DFT results

Crystal, Symmetry, Method, Remark, Total magnetic moment per atom [μB/atom]
Y36CrMo5O72, "P-1, No. 2", r²SCAN, -, 0.00
Ba3Sc2O6, I4/mmm, r²SCAN+rVV10, -, 0.00
Pr2MgPd2, "P4/mbm, No. 127", r²SCAN, 4f moments left out, 0.00
K2ZnAlF7, "Imma, No. 74", r²SCAN, -, 0.00
SmTiCo11, "Imm2, No. 44", r²SCAN, 4f moments left out, 1.33
Ca4TiN4, "P-1, No. 2", r²SCAN+rVV10, -, 0.00
brannerite-type ZnV2O6, C2/m, r²SCAN, -, 0.00
Sb2AsSe2, "C2/m, No. 12", r²SCAN, -, 0.00